Simulation summary

With optB88-vdW, we obtain for TiMo2NbTe7Se (Pm) (remark: doubtful: it includes the strain energy of another functional's geometry) an energy of mixing from TiMo2NbSe8 and TiMo2NbTe8 in the Pmm2 structure of 11.68 meV/atom.